Compound; Symmetry; System; Theory; Computed widest gap in the density of states around E_F [eV]; Computed electronic gap between occupied and empty levels [eV]; Total spin magnetic moment of the cell [Bohr magnetons]; Maximum atom-resolved spin moment [Bohr magnetons]
HP2-SiS2; P21/c; C substituting for S (site 3 of 6), 1 in 24; B3LYP; 3.121; 3.121; 2; 1.010